Calculations on the gas-phase addition MoO2Br2 + SiCl(CH3)3 → MoO(Si(CH3)3(O))Br2Cl with transition-state theory with Eckart tunneling on PBE0-D3(BJ)//ωB97X-D3(BJ) (remark: not checked against measurements; may be far slower at low pressure) yield a base-10 logarithm of the limiting high-pressure rate constant k∞ in cm³ molecule⁻¹ s⁻¹ at 100 °C of -27.4, a base-10 logarithm of the limiting high-pressure rate constant k∞ in cm³ molecule⁻¹ s⁻¹ at 200 °C of -24.9, a base-10 logarithm of the limiting high-pressure rate constant k∞ in cm³ molecule⁻¹ s⁻¹ at 300 °C of -23.3 and a base-10 logarithm of the limiting high-pressure rate constant k∞ in cm³ molecule⁻¹ s⁻¹ at 400 °C of -22.1. With harmonic transition-state theory on optB88-vdW//rev-vdW-DF2, we obtain for the reaction Cu(iPr-amd)* → Cu* + iPr-amd* on Al-terminated θ-CuAl2(001) precovered with 16.4 H per nm² (1.83 nm² cell, iPr-amd: N,N'-diisopropylacetamidinate) (remark: the same calculation in rev-vdW-DF2 missed its lab check on clean surfaces' barriers; the surface itself rearranges; the layer rearranges into a higher form than its reference, and a lower one may exist; may include a further rebuilding of the surface; the barrier may be far too high, as the top wasn't joined to the reactant; no saddle, as the path falls straight to the products; may be too fast, as any rise to the separated fragments isn't counted) a log10 of the forward rate constant in s⁻¹ at 200 °C of -6.5, a log10 of the forward rate constant in s⁻¹ at 300 °C of -3.3 and a log10 of the forward rate constant in s⁻¹ at 400 °C of -1.0. With LAK on r2SCAN geometries, we obtain for an O atom (bonded to 3 In at 2.10 to 2.22 Å) in amorphous In-Ga-Zn oxide (In:Ga:Zn = 3:2:1) (defect-free, quenched sample 8) (remark: such values missed their lab check; a learned potential made the glass) an oxygen-17 quadrupolar coupling C_Q of -4.54 MHz. With G0W0@ωB97X-D3(BJ)//ωB97X-D3(BJ), we obtain for gaseous GaH3(AsH3) (name: (arsine)trihydridogallium) a binding energy of the occupied level numbered 1 from the HOMO, degenerate sets counted once of 10.5 eV. Calculations on a single additional Si atom in cubic Ni3Si (space group No. 221) (kick-out configuration on an Ni site) with RPBE + dilute-defect thermodynamics (remark: not checked against measurements; may not be converged with the cell's size) yield an E_f,eff (low T, stoichiometric composition) of 3.87 eV. With PBEsol on HSE06 geometries, we obtain for an interstitial Li atom complexed with Be replacing Ga in monoclinic Ga2O3 (+1 charge state, spin-1/2, at the Ga site with 4 O neighbors at an average distance of 1.84 Å, near-Cs symmetry) a combined contribution of all beryllium atoms to the net spin magnetisation of 0.00 electrons, a combined contribution of all gallium atoms to the net spin magnetisation of -0.01 electrons, a combined contribution of all lithium atoms to the net spin magnetisation of 0.00 electrons and a combined contribution of all oxygen atoms to the net spin magnetisation of 1.02 electrons. Calculations on Ta on Mo's site in amorphous Mo2C (mean over sites) with PBEsol on r2SCAN geometries (remark: not checked against measurements; a learned potential made the glass; sites were chosen for an easy hop of the host's atom) yield a binding energy to a neighboring Mo vacancy (positive = attractive) of 0.09 eV, a migration barrier into a neighboring Mo vacancy of 0.82 eV and a vacancy-assisted diffusion activation energy measured from the Mo self-diffusion value (difference of migration barriers, less the binding to the vacancy) of -0.26 eV. With DFT-HSE06, we obtain for N on O's site next to Ti on Zr's site in monoclinic ZrO2 (space group P21/c) (in its lowest form at each charge) (remark: its two charges lie on unlike sites or axes; not checked against measurements) a (2+/-) thermodynamic transition level above the valence band edge of 2.03 eV, a pressure coefficient of ε(+2/-1) − EV of -2 meV/GPa and a shift per unit pressure of the (+2/-1) trap depth measured from the conduction band edge, EC − ET of -1 meV/GPa. With r2SCAN ΔSCF on r2SCAN+rVV10 geometries, we obtain for a surface Ir atom (bonded to 9 Ir, and to Cl of the adsorbate; 0.1 Å above the adsorbate-free surface's top heavy atom) beside intact adsorbed SiMe2Cl2 on bare Ir(111) surface (adsorbed at an areal density of 0.98/nm²) (remark: its lab check passed, but had no case like this; at best metastable, as a reacted form is lower) an Ir 4f7/2 core-level binding energy relative to EF (calibrated against one experimental peak) of 60.49 eV, an Ir 4f7/2 core-level shift with respect to the substrate line of -0.32 eV, an initial-state contribution to the Ir 4f7/2 core-level shift relative to the substrate peak of -0.32 eV and a final-state contribution to the Ir 4f7/2 core-level shift relative to the substrate peak of 0.00 eV. Calculations on the reaction Rh(MeCp)(chd)* → Rh(cyclo[CH2CHCHCHCHCH])(MeCp)* + H* on Rh(111) precovered with 1.3 (MeCp) per nm² (1.57 nm² cell, chd: 1,3-cyclohexadiene) with harmonic transition-state theory on optB88-vdW//rev-vdW-DF2 (remark: the same calculation in rev-vdW-DF2 missed its lab check on clean surfaces' barriers; any barrier to entering the layer is left out; may be too fast, as any rise to the separated fragments isn't counted) yield a log10 of the reactive uptake coefficient at 300 °C, excluding site blocking by the layer of -0.1. Calculations on N replacing O complexed with N replacing O in rutile SnO2 (space group No. 136) (q = +1, S = 1/2, approximately C1 symmetry) with PBEsol on HSE06 geometries (remark: this charge is never the stable one) yield a combined contribution of all nitrogen atoms to the net spin magnetisation of 0.78 electrons, a combined contribution of all oxygen atoms to the net spin magnetisation of 0.16 electrons and a combined contribution of all tin atoms to the net spin magnetisation of 0.05 electrons. Calculations on Si2H6* + Cl* → SiH3SiH2* + HCl* on Si-terminated CoSi2(111) with a Cl precoverage of 9.0 per nm² (A = 1.12 nm²) with harmonic transition-state theory on rev-vdW-DF2 (remark: this method missed its lab check on clean surfaces' barriers; the surface itself rearranges; the layer rearranges into a higher form than its reference, and a lower one may exist; an adsorbed state may be short-lived; the barrier may be too high, as the path starts above the reactants' lowest state; may include a further rebuilding of the surface) yield a log10 kb (s⁻¹ per site, unit coverages) at 300 °C of -1.9.